{"compound": "cubic SrS(100)/cubic SrSe(100) junction", "method": "r2SCAN+rVV10", "work of separation [J/m²]": 1.10, "shortest distance across [Å]": 3.01, "interface dipole [eV]": -0.371}
{"compound": "cubic CuS₂(100)/cubic PdAs₂(100) junction", "method": "r2SCAN+rVV10", "work of separation [J/m²]": 1.48, "shortest distance across [Å]": 2.42, "contact potential [eV]": 0.290}
{"compound": "cubic Ag(111)/cubic GaSb(111)A interface", "expt.": "Ag on GaSb: Schottky barrier for electrons 0.45 eV (300 K, n-type; average where reported values spread)", "method": "r2SCAN+rVV10 with HSE06 band edges", "remark": "this method failed a lab check: a barrier's change between two metals on one substrate", "electron barrier [eV]": 0.379, "hole barrier [eV]": 0.236}
{"compound": "Pnma IrSi(101) on Cmmm Nb5B6(010)", "method": "r2SCAN+rVV10", "work of separation [J/m²]": 4.32, "shortest distance across [Å]": 2.60, "contact potential [eV]": 1.15}